DFT results

Q: What does PW91 give for the (001) facet of alpha-cristobalite silicon dioxide [P4₁2₁2] (thickness t = 7.1 Å)?
A: The electron affinity is 3.97 eV.
Experimentally, SiO2 (phase not stated) has an electron affinity of 0.9 eV.

Task: estimate the PBE result for a neutral gallium-site vacancy (next to 1 Ga, 2 S and 1 Se) in a sheet of ordered GaSe₀.₅S₀.₅ (calculated in a cell of 36 atoms) (remark: doubtful).
Answer: electron affinity 5.72 eV